At the r2SCAN+rVV10 level, a (100)-oriented La$_{4}$OZn$_{2}$ surface (Fd-3m) shows a surface energy of 1.10 J/m².

At the r2SCAN level, a (113)-oriented GaGe$_{5}$NiY$_{2}$ surface (Amm2) (non-spin-polarized) shows a surface energy of 1.02 J/m².

According to r2SCAN, a (103)-oriented Ag$_{5}$InY$_{12}$ surface (Immm) has a surface energy of 1.14 J/m².

According to r2SCAN, a (210)-oriented orthorhombic barium silicide surface (Pnma) has a surface energy of 0.48 J/m².

According to r2SCAN, the (11-20) surface of Hf6NiBi2 (P-62m) (no spin) has a surface energy of 1.50 J/m².

According to r2SCAN+rVV10, a (10-17)-oriented GdLiTe$_{2}$ surface (R-3m) has a surface energy of 0.45 J/m².

According to r2SCAN, the (310) surface of CaRu4As12 (Im-3) has a surface energy of 1.09 J/m².

According to r2SCAN+rVV10, a (021)-oriented AgCd$_{8}$Sb$_{15}$ surface (C2) has a surface energy of 0.43 J/m².

At the r2SCAN+rVV10 level, a (-112)-oriented ordered GeSe$_{0.875}$S$_{0.125}$ surface (P-1) shows a surface energy of 0.33 J/m².

At the r2SCAN level, a (001)-oriented Cu$_{7}$Ge surface (P2$_{1}$/m) shows a surface energy of 1.32 J/m².

According to r2SCAN, a (111)-oriented beta′-AuZn surface has a surface energy of 0.95 J/m².

At the r2SCAN level, a (100)-oriented Bi$_{3}$Cu$_{4}$InO$_{32}$W$_{8}$ surface (P-1) shows a surface energy of 0.51 J/m².

According to r2SCAN, a (100)-oriented BMg$_{8}$Pt$_{4}$ surface (Fd-3m) has a surface energy of 1.33 J/m².

At the PBEsol level, a (110)-oriented CuNbO$_{3}$ surface (C2/m) shows a surface energy of 0.54 J/m².

According to r2SCAN+rVV10, the (301) surface of Bi2SeS2 (Pnma) has a surface energy of 0.33 J/m².

At the r2SCAN+rVV10 level, a (10-14)-oriented InNaS$_{2}$ surface (R-3m) shows a surface energy of 0.47 J/m².